Simulation summary

crystal & space group & case & theory & remark & result \\
\hline
rhombohedral LaAlO3 & R-3c & interstitial H, in its lowest form at each charge & DD-r²SCAN & rough, as the host's stress is far from linear; not checked against measurements & pressure coefficient of the (+1/-1) charge transition level with respect to the valence band edge 7 meV/GPa; d[E$_{C}$ − ε(+1/-1)]/dP -15 meV/GPa \\
low quartz (SiO$_{2}$) & - & point defect $\mathrm{Cu_{i}}$, ground-state configuration in each charge state & hybrid DFT (HSE06) & energies and stresses disagree on it; not checked against measurements & pressure coefficient of the (+2/+1) charge transition level with respect to the valence band edge 66 meV/GPa; d[E$_{C}$ − ε(+2/+1)]/dP 39 meV/GPa \\